Simulation summary

## fluorinated β-Ga2O3(010), with 11.6 F per nm², ligand transfer F* + Si(CH3)3(NMe2) → NMe2* + SiF(CH3)3, which hands NMe2 to a top Ga atom (originally bonded to 3 F and 2 O), 1.37 nm² cell
HSE06-D3(BJ)//r2SCAN+rVV10 results
remark: not checked against measurements; includes a rearrangement after desorption; the surface is metastable, as it has a lower form
energy to desorb the gaseous product: -0.31 eV

## β-Si3N4(0001) with 6.0 NH2 and 6.0 NH per nm², etch step (*N)SiF3 + SF4(g) → *N(SF3) + SiF4(g) (SF4 breaking the last Si-N back bond; once the site has reacted with 2 HF; the site also has a dative bond), 1.50 nm² cell
HSE06-D3(BJ)//r2SCAN+rVV10 results
remark: not checked against measurements; a better way to the gas may need less; other bonds change too; the reference surface relaxed to a lower form
E_des of the gaseous product: 0.31 eV